Simulation summary

DFT (PBEsol) gives NbCrGe (#189) (+1.5% uniaxial strain along [0001]) a lattice constant a of 6.656 Å, a lattice constant c of 3.373 Å, a density of 8.372 g/cm³, a mean distance to the nearest neighbour of 2.501 Å, a shortest distance from Cr to its first shell of neighbours of 2.394 Å and a longest distance from Cr to its first shell of neighbours of 2.942 Å.

DFT (PBEsol) gives TiRuNi2Si8 (#65) a lattice constant a of 7.021 Å, a lattice constant b of 13.10 Å, a lattice constant c of 3.670 Å, a density of 4.833 g/cm³, a mean distance to the nearest neighbour of 2.358 Å and a shortest distance from Ti to its first shell of neighbours of 2.561 Å.

PBE0 gives H12CrN4Cl2I (#12) a computed band gap of 4.79 eV.

DFT (PBE) gives GaAlAsSb (#156) (at 0.5 GPa) a computed smallest direct gap of 0.147 eV.

r2SCAN meta-GGA predicts that high quartz (SiO2) (-0.8% biaxial strain in the (0001) plane) (remark: doubtful) has a hole mass (harmonic mean over directions) of 2.900 m_e.

When unstrained PbTiO3 (tetragonal, P4mm) is measured, the highest zone-centre phonon is 794 cm⁻¹ (single crystal, A1(LO3) mode, Raman). vdW-DF-C09 predicts that PbTiO3 (#99) (+3.6% biaxial strain in the (001) plane) (remark: without LO-TO splitting) has a highest zone-center phonon frequency of 548 cm-1.

RPBE gives a nanosheet of SnPt3S2Se6 (+0.8% uniaxial strain along a shortest lattice vector) an electron affinity of 4.34 eV.

DFT (PBE) gives FeCoB (#38) (-3% uniaxial strain along [100]) a longest distance from Fe to its first shell of neighbours of 2.738 Å and a mean transverse strain of 0.983 %.